First-principles data

crystal	symmetry	system	method	remark	result
Cd2Zn4S2TeSe3	C2	on the lattice of Mg2Zn4S2TeSe3	r²SCAN	-	average nearest-neighbor distance ⟨dNN⟩ 2.435 Å; avg. NN distance at the Cd site (4 neighbors) 2.562 Å
Pr2CoCu3B4	C222	-	PBEsol+SOC	doubtful: the cell and its end members may not have kept one structure	energy relative to the composition-weighted average of PrCo2B2 and PrCu2B2 in their I4/mmm forms 133.2 meV/atom
HfZr2N	C2	-	PBEsol	-	mean atomic volume 17.5 A^3/atom
AgPd	I41/amd	-	r²SCAN	doubtful	mean carrier speed at the Fermi energy 5.889 10⁵ m/s
CsRbCa2As2	P4mm	-	LDA	-	theoretical minimum direct band gap 1.315 eV
La3InS6	R3	-	PBEsol	-	lowest optical phonon frequency at Γ (imaginary shown as negative) 68.53 1/cm; direction-averaged optical dielectric constant 6.994; static refractive index n(0) averaged over directions 2.645; birefringence n∥ − n⊥ relative to the optic axis -0.064
Ba2Ag2AsP	P-6m2	-	r²SCAN	without LO-TO splitting	highest optical phonon frequency at Γ 194 1/cm
LaY2Ga	Pmm2	-	r²SCAN	doubtful: it relaxed to a cell whose proportions differ from the given one's by over 8%	lowest optical phonon frequency at Γ (imaginary shown as negative) 71.87 1/cm
PdAg3	Pm-3m	-	PET-OMat-S (machine-learned potential)	-	mean atomic volume 17.1 A^3/atom
Ti2Ni2GeSi	P4mm	-	WC	-	theoretical band-gap energy 0.00 eV
WNi4	I4/mmm	-	LDA	-	net magnetization 0.17 Bohr magnetons per atom
HfNb2Al	P4/mmm	-	WC	-	formation enthalpy -0.11 eV atom⁻¹
Hf2TaC2N	I4mm	-	PET-OMAD-S (machine-learned potential)	-	Hill-averaged shear modulus GH 164.8 GPa; aggregate Young's modulus Y (VRH) 408.5 GPa; single-crystal elastic constant C11 479.7 GPa; single-crystal elastic constant C12 216.8 GPa; single-crystal elastic constant C13 97.95 GPa; single-crystal elastic constant C33 565.8 GPa
YSc3C2	R-3m	-	r²SCAN	-	mean atomic volume 19.1 A^3/atom
Mg2Zn2S3Te	Amm2	-1.2% uniaxial strain along [010]	r²SCAN+D3(BJ)	-	strain energy Es 0.726 meV/atom; σ (uniaxial, tension positive) -0.846 GPa
TiCu2Al	F-43m	-	SevenNet-0 (machine-learned potential)	-	lowest optical phonon frequency at Γ (imaginary shown as negative) 137.1 1/cm
GaAlBAs3	P3m1	-1.5% biaxial strain in the (0001) plane	r²SCAN	-	mean atomic volume 19.3 A^3/atom
Be2Zn4S2TeSe3	C2	-	GLLB-SC	-	me* 0.19 m_0
BeMg3SeTe2S	Cm	-	PBEsol	doubtful: the cell and its end members may not have kept one structure	energy relative to the composition-weighted average of BeMg3SeTe3 and BeMg3SeS3 in their Cm forms 82.84 meV/atom
BaSr3Pd	Pm-3m	-	LDA	-	polycrystalline Poisson's ratio ν (Hill average) 0.280; polycrystalline P-wave velocity 3.095 km/s; polycrystalline shear wave velocity 1.711 km/s; Debye temperature from elastic constants 163.6 K
MgBeZn2Se4	R3m	on the lattice of MgBeZn2S4	r²SCAN0	-	theoretical band-gap energy 4.09 eV
Nb2W2C3	R3m	-	MGGAC	-	average DOS within approximately ±0.2 eV of the Fermi level 0.422 states/eV per atom
ZrRu2Si	Fm-3m	-	PET-MAD-S 1.6 (machine-learned potential)	-	mean atomic volume 14.6 A^3/atom
ScBr2Cl	P1	-	rVV10	-	lowest optical phonon frequency at Γ (imaginary shown as negative) 55.91 1/cm